Computed values

r²SCAN+rVV10 predicts that the reaction GeH3SiH3(g) + H* → GeH3* + SiH4(g) (exchange with a surface group; the molecule's Ge atom gives one of its own H atoms to the leaving group, and takes the surface's) at a surface Si atom on H-covered Si(110) (1.25 nm² cell) has a length of the new Ge-Si bond in the product of 2.39 Å and a length of the new Ge-H bond in the product of 1.52 Å.